Calculated properties

trigonal CsPbBiCl6(11-20) surface [P312] (film thickness 7.3 Å) was studied in DFT (r2SCAN), where its surface energy γ equals 0.12 J/m2. The neutral F interstitial in cubic SrCu3O4 [Pm-3n] (32-atom simulation cell) was studied in vdW-DF-cx, where its near-Fermi-level density of states (DOS, window half-width ≈ 0.4 eV) equals 0.433 states/eV per atom. monoclinic Ta3Mo(010) surface [P21/m] (film thickness 4.6 Å) was studied in hybrid DFT (HSE06) (remark: doubtful: it includes the strain energy of another functional's geometry), where its surface energy γ equals 2.82 J/m2. Within HSE06+D3(BJ), S-site Se in orthorhombic MoSTe [Pnma] (1 in every 8 substituted) is found to have a computed largest energy gap near the Fermi level of 1.051 eV and a computed gap between the highest occupied and lowest unoccupied levels of 1.051 eV. Within hybrid DFT (HSE06), the (001) surface of CaGeO3 [C2/c] (8.0 Å film) is found to have an ionization potential (IP) of 6.72 eV. Within DFT-PBEsol, CaAu5Al [I-4m2] is found to have an atomic volume of 18.5 Å³ per atom. The (10-10) surface of RuCuZn2 [R-3m] (7.7 Å film) was studied in DFT-PBEsol, where its near-Fermi-level density of states (DOS, window half-width ≈ 0.2 eV) equals 0.610 states/eV per atom. Within DFT (r2SCAN), monoclinic Ga3B5In4P8As4 [C2] is found to have an E_form of -0.14 eV/atom. Within DFT (r2SCAN), the neutral C interstitial in monoclinic Nb2Mo4IrAl [Pm] (vs. pure elements, 32 atoms/cell) is found to have a ΔEf of 1.13 eV. rhombohedral ZnSe(11-20) surface [R3m] (film thickness 9.9 Å) was studied in DFT-PBEsol, where its surface energy γ equals 0.38 J/m2. When ZnSe (F-43m) is measured, the surface energy is 0.6 J/m² ((110) face, fracture energy, fracture experiments). O-site S (next to 2 Mn and 1 W) in orthorhombic Mn2HfWO8 [Cmmm] (1 in every 16 substituted) was studied in PBEsol+U (remark: not the ground state), where its net magnetic moment of the simulation cell (spin only) equals 16 μ_B and its largest local spin magnetic moment μ_spin equals 3.837 μ_B. As-site Bi in tetragonal CdAs2 [I4122] (1 in every 16 substituted) was studied in MACE-MPA-0 (machine-learned potential), where its ΔE_sub equals 0.36 eV.